Calculated properties

formula  symmetry  system  method  remark  result
hydroxylated wurtzite ZnO(0001), with 5.6 bridging OH per nm²  -  Si atom (in H8NSi3; bonded to 2 H and N, and to O of the surface; Si-N 1.76 Å, Si-surface O 1.69 Å) of reacted trisilylamine (split into H8NSi3 (on O and Zn) and H (on Zn)), coverage 0.92 per nm²  r²SCAN ΔSCF on r²SCAN+rVV10 geometries  its lab check passed, but had no case like this; the slab has an unscreened polarization field; the slab's own field lowers the top's lines by roughly 0.2 eV against the substrate's; other products may be lower  Si 2p3/2 binding energy (referenced to the vacuum level of the adsorbate-free surface, calibrated to one measured line) 104.98 eV
a-In–Ga–Zn–O with cation ratio In:Ga:Zn = 1:1:4  -  O atom (neighbours Zn at 1.95 Å (which has 4 O), In at 2.12 Å (4 O), In at 2.15 Å (4 O), Zn at 2.26 Å (4 O); 2.56 Å from the defect) at an O vacancy (charge 0; the missing O was bonded to 1 In, 1 Ga and 2 Zn; nearest metals Ga at 1.6 Å, Zn at 1.7 Å, In at 2.1 Å, Zn at 2.6 Å and Ga at 3.3 Å)  DFT-r2SCAN  not checked against measurements; a learned potential made the glass; with the core hole its sign may differ  initial-state O 1s binding energy relative to the average for oxygen in the defect-free film 1.08 eV; initial-state oxygen 1s core-electron binding energy minus that of the same atom without the defect 0.29 eV
uncovered (110) face of molybdenum  -  band of the antisymmetric deformation of CH3 bonded to N (2 modes per cell) at the reacting site after the step NMe2* → MeN=CH2* + H* (earlier: NMe2 is adsorbed alone), simulation cell of 1.1 nm²  DFT-PBEsol  such values missed their lab check in r2SCAN+rVV10; the product may have lower forms  harmonic band position averaged over modes with intensities as weights 1400 cm⁻¹
α-cristobalite SiO2(101) with 4.9 single silanols per nm²  -  etch step (*CH2)SiF(CH3)2 + HF(g) → *CH3 + SiF2(CH3)2(g) (HF breaking the last Si-C back bond), 1.63 nm² cell  RPBE//r²SCAN+rVV10  not checked against measurements  reactant adsorption energy (negative if bound) -0.08 eV; reaction energy from separated reactants to separated products -1.57 eV; energy change on forming the adsorbed products from the separated reactants -1.34 eV; E_des of the gaseous product -0.23 eV
Cu (copper)  No. 225  Ni_Cu-H_i pair, 108-atom host supercell  DFT-r2SCAN  -  Ni–H distance in the lowest-energy configuration found 1.64 angstrom
HF attack on Si(OH)F2-OH in water with cleavage of the Si-O bond  -  3 extra explicit H2O, [etchant] = 1 M, associative alternative to the lowest pathway found  DLPNO-CCSD(T)/CBS//B3LYP-D4 plus ωB97M-V/SMD solvation  this method missed its lab check; the vibrations don't confirm a saddle  overall free-energy barrier ΔG‡ (25 °C, largest climb from the reactants or any earlier minimum) 47.4 kJ mol⁻¹
Ge4SeS3  No. 2  Li_Ge defect, ordered alloy, Wyckoff site 2i with 3 S neighbors at an average distance of 2.44 Å, chemical potentials of the pure elements  rev-vdW-DF2 with HSE06 band edges  not checked against measurements  defect formation energy at mid-gap -1.58 eV; preferred defect charge q with the electron chemical potential at mid-gap -1 e
bare tetragonal SrTiO3(001), SrO-ended  -  ordered monolayer of the carboxylic acid C19H38O2 (R-COOH → RCOO* + H*, R = octadecyl, H* on a surface anion)  BEEF-vdW on rev-vdW-DF2 geometries  not checked against measurements; a small difference, which magnifies errors  differential reaction energy per molecule from 3.30 to 4.95 molecules/nm² (negative = favorable) -2.3 eV
gaseous Zr(NH2)3  -  name: triamidozirconium  binary-encounter-Bethe (BEB) theory on G0W0 levels//ωB97X-D3(BJ)  not checked against measurements  Maxwellian-averaged ionization rate coefficient at an electron temperature of 2 eV 1.8e-15 m³/s; Maxwellian-averaged ionization rate coefficient at an electron temperature of 3 eV 8.1e-15 m³/s; Maxwellian-averaged ionization rate coefficient at an electron temperature of 5 eV 3.4e-14 m³/s; Maxwellian-averaged ionization rate coefficient at an electron temperature of 10 eV 1.3e-13 m³/s
a single Mn adatom on bare GaAs(110)  -  -  rev-vdW-DF2  the same calculation in r2SCAN+rVV10 missed its lab check on metal adatoms  adatom adsorption energy, E_ads = E(slab+atom) − E(slab) − E(atom) -2.147 eV
Au (gold)  No. 225  La solute atom at an Au lattice site, coherent TB on (111),  RPBE on rescaled r²SCAN geometries (VASP)  not checked against measurements  segregation energy at the site closest to the fault plane (negative = bound) -0.066 eV
amorphous In2O3  -  O atom (of a hydroxyl; neighbours In at 2.15 Å (which has 6 O), In at 2.25 Å (6 O), In at 2.27 Å (6 O); H at 0.992 Å; 0.99 Å from the defect) at interstitial H (charge +1; as a hydroxyl; nearest metals In at 2.6 Å, In at 2.6 Å, In at 2.6 Å, In at 2.7 Å and In at 2.8 Å), 1 eV smearing, energy calibration from the experimental ZnO peak position  r²SCAN with a full core hole  not checked against measurements; a learned potential made the glass  O K-edge XAS peak cross-section (1st of 2 peaks) 0.76 Mb; σ_peak (O K-edge, 2nd of 2 peaks) 1.55 Mb
hydrogenated amorphous silicon carbonitride (a-SiCN:H, 21 at.% H, Si46N32C26H28 cell)  -  one NH3 molecule, at one cell's bottleneck, in a ring of 7 Si, 2 C and 5 N atoms, centred 1.33 Å from the nearest atom of the undisturbed glass, closest contact H to H 1.70 Å  rev-vdW-DF2 on r²SCAN+rVV10 geometries  not checked against measurements; the glass is a bond-switching model; bonds of the glass change; for the intact gas, which may also react with the glass; counted from a lower form of the glass; a lower path may be missing  percolation barrier for permeation through the glass, measured from the free gas 2.55 eV; migration energy Em (deepest site to the peak of the lowest-barrier path across the glass) 3.09 eV
Ir(111), with a quarter layer of O in fcc hollows (2×2)  -  band of the bend of CH bonded to two C and Pt (mixed with the C-C stretch of CH bonded to two C and Pt; the 4th highest in wavenumber of 6 such; one mode per cell) at the reacting site after the step Pt(MeCp)Me3 → C9H15Pt* + H* (Pt(MeCp)Me3 dissociates at a C-H bond of the ring's methyl), 1.0 nm² cell  rev-vdW-DF2  not checked against measurements; the product may have lower forms  out-of-plane IR intensity per cell 0.0 km/mol
alpha-Al2O3  R-3c  Cl on O's site next to Y on Al's site, charge 0, spin 1/2, about C1 symmetry, nucleus: O with 3 Al at 1.83 to 1.97 Å and 1 Y at 2.35 Å, 2.35 Å from the atom with the most spin  DD-PBE0 on HSE06 geometries  this charge is never the stable one  isotropic part of the ¹⁷O hyperfine tensor -10.9 MHz; electron–nuclear dipolar coupling constant T for ¹⁷O (A∥ = A_iso + 2T) -2.26 MHz; oxygen-17 quadrupole coupling constant (QCC) 2.98 MHz; atomic spin population (Voronoi partitioning) 0.038 electrons
monoclinic zirconium oxide  -  vanadium on the Zr site, spin magnetic moments of 2 and 3 μB in charge states -1 and -2, respectively  HISS  the host also self-traps holes; such values missed their lab check  vertical luminescence energy for valence-band hole capture, initial defect charge -2 3.79 eV; optical ionization energy (vertical) for hole detrapping from charge -1 6.12 eV
O vacancy near the interface of nitrided SiO2 on 4H-SiC(11-20)  -  at a depth of 4.6 Å in amorphous SiO2 from interface 1, 2-fold coordinated by Si  HISS  one site in one model; shallow levels aren't counted  favored charge state with the Fermi energy at the 4H-SiC VBM 2 e; stable charge state for EF at the 4H-SiC conduction band minimum 0.00 e
subsurface interstitial P under the Si/Ti-terminated C54-TiSi2(131) surface  -  axes a < b < c, 1.4 P atoms/nm², most stable site up to 2.15 Å deep  BEEF-vdW on rescaled rev-vdW-DF2 geometries  the same calculation in rev-vdW-DF2 missed its lab check on pure metals; a host atom moved far off its site; metastable, as a structure with a displaced host atom lies over 1 eV lower  incorporation energy of P with μ_P = E(PH3) − 3/2 E(H2) (gas-phase molecules, negative when exothermic) 2.16 eV; ΔE vs. P(ads) 3.86 eV
H_i in a-In-Sn-Zn-O (In:Sn:Zn = 3:1:2)  -  N = 145 atoms, sample 5  HSE06 + transition-state theory with r²SCAN prefactors  a learned potential made the glass; the activation energy is too high, to judge by measurements on In-Ga-Zn oxides  log10 D (cm²/s) at 100 °C, q = +1 -17.7; log10 D (cm²/s) at 200 °C, q = +1 -14.5; log10 D (cm²/s) at 300 °C, q = +1 -12.5; log10 D (cm²/s) at 400 °C, q = +1 -11.1
bond scission in SiFI* yielding SiI* + F* on Si-terminated HfSi(210) (axes chosen so that b < c < a)  -  -  r²SCAN+rVV10//rev-vdW-DF2  the same calculation in rev-vdW-DF2 missed its lab check  ETS − EIS, with the adsorbed reactant as initial state 0.46 eV
InGaZnO4 (indium gallium zinc oxide)  No. 10  Sn_Ga–V_Zn, no cation disorder, net spin moment per supercell 1 μB in charge state +2 and 0 μB in charge state +1  DFT-HSE06  one charge is never the lowest (negative U); such energies were too low in their lab check  vertical emission energy for radiative capture of an electron by the defect in charge state +2 0.41 eV; optical ionization energy (vertical) for hole detrapping from charge +2 2.61 eV
uncovered (110) face of tantalum  -  Mo atom (bonded to 6 C, and to 2 Ta of the surface) of intact adsorbed Mo(CO)6, adsorbed at an areal density of 0.81/nm²  r²SCAN ΔSCF on r²SCAN+rVV10 geometries  its lab check passed, but had no case like this; its calibration, in a metal, may not carry over; less sure for a transition metal in a compound  binding energy of the Mo 3d5/2 photoemission line (zero at the Fermi level, calibrated using one measured line) 228.11 eV
elementary step *SiHC(CH3)(NCH3)2 → *SiC(CH3)(NCH3)2 + *H on the Ni/Si-terminated (010) facet of NiSi in the cell setting with b < a < c  -  -  rev-vdW-DF2  not checked against measurements; the surface itself rearranges; a pose that displaces a surface atom is lower  reaction energy E_rxn, non-interacting separate adsorbates -0.02 eV
non-crystalline Ga-Zn oxide of metal composition Ga:Zn = 2:1  -  O atom (bonded to 2 Ga and 1 Zn; 3.32 Å from the defect) at interstitial H (charge -1; as a hydroxyl; nearest metals Zn at 2.4 Å, Ga at 2.4 Å, Ga at 2.4 Å, Zn at 2.5 Å and Ga at 2.6 Å)  LAK on r²SCAN geometries  such values missed their lab check; a learned potential made the glass; metals trap two of the electrons; includes a lasting rearrangement of the glass  ¹⁷O quadrupolar coupling constant C_Q 5.47 MHz
amorphous In-Ga-Zn oxide (In:Ga:Zn = 1:4:1)  -  Ga atom (bonded to 4 O; 2.52 Å from the defect) at interstitial H (charge -1; as H on metal; nearest metals In at 1.8 Å, Ga at 2.2 Å, Ga at 2.5 Å, Ga at 2.7 Å and In at 2.8 Å)  DFT-r2SCAN  not checked against measurements; a learned potential made the glass; usually not the lowest form at this charge; includes a lasting rearrangement of the glass; without the cell's charged background, about 0.2 eV higher per unit of positive charge; with the core hole its sign may differ  initial-state Ga 1s binding energy relative to the average for gallium in the defect-free film 0.35 eV; initial-state gallium 1s core-electron binding energy minus that of the same atom without the defect 0.15 eV
As-site-doped InAs (F-43m) with 5.6×10²⁰ N atoms per cm³ (3.12% of that sublattice)  -  neutral dopants in a periodic supercell, lattice constants fixed at the undoped r2SCAN+rVV10 values, without SOC  DFT-r2SCAN  not checked against measurements; the doped cell's gap is inverted; the doped cell is a semimetal  rms electron–defect scattering matrix element of the dopant multiplied by supercell volume Ω, for q = 0.90 Å⁻¹ at 1.27 eV from the conduction band edge 360 eV Å³
amorphous In-Ga-Zn oxide (In:Ga:Zn = 5:1:6)  -  O atom (bonded to 2 In and 2 Zn; 3.93 Å from the defect) at an O vacancy with one H 2.6 Å away (charge -1; as H on metal; the missing O was bonded to 2 In and 2 Zn; the metals nearest to the vacant site are In at 1.6 Å, In at 1.9 Å, Zn at 2.6 Å, Zn at 2.7 Å and Zn at 2.9 Å)  HSE06 on r²SCAN geometries  such values missed their lab check; a learned potential made the glass; it may ionize in a larger cell; metals trap two of the electrons, and in HSE06 such forms are almost never as stable as charge +1  ¹⁷O quadrupolar coupling constant C_Q -3.07 MHz
N2(a) → 2 N(a) over Rh(100)  -  -  harmonic transition-state theory on RPBE//rev-vdW-DF2  -  log10 k_fwd (s⁻¹) at 200 °C -0.7; log10 k_fwd (s⁻¹) at 300 °C 1.7; log10 k_fwd (s⁻¹) at 400 °C 3.4; base-10 logarithm of the per-site reverse rate constant in s⁻¹ at 300 °C and unit coverages -2.2; reactive sticking coefficient at 300 °C (log10) -16.0
the reaction Ru(C2H5)Cp(CO)2* → Ru(C2H4)Cp(CO)2* + H* on Ru(10-15) precovered with 8.9 O per nm²  -  1.69 nm² cell  r²SCAN+rVV10//rev-vdW-DF2  the same calculation in rev-vdW-DF2 missed its lab check on clean surfaces' barriers; the layer rearranges into a higher form than its reference, and a lower one may exist; the layer has a lower arrangement that the search missed; the search may have missed a lower arrangement of the layer; further bonds break past the saddle  ETS − EIS, with the adsorbed reactant as initial state 1.41 eV
Janus monolayer Pb2SeTe of SnS type with Pb–Se in the top sublayer and Pb–Te in the bottom sublayer  -  diagonal-displacement phase, variable-cell relaxed  r²SCAN+rVV10  not checked against measurements  E − E_polar 2.12 meV per 4-atom cell
the aqueous cleavage of the Ge-O bond of Ge(GeH3)(OH)2-OGeH3 (a cluster model of germanium's native oxide) by F⁻  -  3 further explicit waters, etchant at 1 mol/L, associative path  LC-ωPBE-D3(BJ)/SMD//B3LYP-D4  this method missed its lab check; the change with temperature is unreliable  log10 of the reaction rate per bond in 1/s from the Eyring equation at 80 °C with 1 M etchant -1.4
aqueous conversion of [WO(OH)3(H2O)2] and C6H8O7 into [WO(C6H6O7)(OH)(H2O)] with elimination of 3 H2O  -  ligand, in any protonation state: citrate  r²SCAN-D4/SMD//B3LYP-D4 with no outer waters  not checked against measurements, and ωB97M-V/SMD's mean absolute error on binding constants is 9.3 log units  log10 equilibrium constant (25 °C) 7.9